compound  system  method  remark  result
reaction Mo(N(CH3)2)3* → Mo(N(CH3)2)2* + N(CH3)2* on Mo(111)  -  RPBE//rev-vdW-DF2  this method puts whole depositions too far uphill  reaction energy for separately adsorbed reactants and products -0.52 eV
gaseous TaCl2(OH)  name: dichloro(hydroxo)tantalum  ωB97X-D3(BJ)  a ground state's spin is unsure  net atomic charge of tantalum in the Hirshfeld scheme 0.40 e; Hirshfeld atomic charge of each Cl -0.15 e; Hirshfeld charge on the OH ligand -0.09 e